DFT results

compound  symmetry  system  functional  remark  result
VWN2(100)  Imm2  5.7 Å film  SevenNet-0 (machine-learned potential)  -  surface energy γ 1.76 J/m2
YScO3(11-20)  R3c  8.3 Å film  DFT (PBEsol)  -  CBM depth below vacuum 2.31 eV
Hf4CN3  I4/mmm  B substituting for N (site 2 of 2), 16.7% B  r2SCAN meta-GGA  -  cell parameter a 4.585 Å; cell parameter along the c axis 9.144 Å; mean dopant–neighbour distance over the 6 closest atoms 2.293 Å; volume change per atom 2.470 %
SnGe3Si8  P3m1  neutral Li in an interstitial position (Li_i), 36-atom cell  DFT (PBE)  doubtful  total spin moment ms of the cell 0.427 Bohr magnetons; maximum site-projected spin moment 0.006 Bohr magnetons